Calculated properties

Compound	Symmetry	Method	Remark	Spin polarisation near the Fermi level [%]	Largest local spin magnetic moment μ_spin [μ_B]
TiPS3	R-3, No. 148	PBE+D3(BJ)	doubtful	30.16	0.300